Calculations on outward diffusion of N at the Al-terminated γ-TiAl(110) surface (indices of the four-atom cell, 1.5 N atoms/nm², from its most stable site up to 2.15 Å deep to that on the surface) with rev-vdW-DF2 (remark: not checked against measurements) yield a rate prefactor (300 °C) of 7.6e+12 s⁻¹.
With r2SCAN, we obtain for F at the Σ5 (310)[001] symmetric tilt grain boundary in fcc Cu (substituting for Cu, 4.95 solute atoms per nm²) (remark: the solute changed the boundary's structure) a shortest F-Cu distance of 2.10 Å, a Bader charge of the F solute of -0.77 e and an expansion normal to the boundary, relative to the clean one of 0.01 Å.